Computed values

[r2SCAN+SOC] GeSi₃C₆ (Cm, no. 8), P = 10 GPa: near-Fermi-level density of states (DOS, window half-width ≈ 0.2 eV) = 0.139 states/eV per atom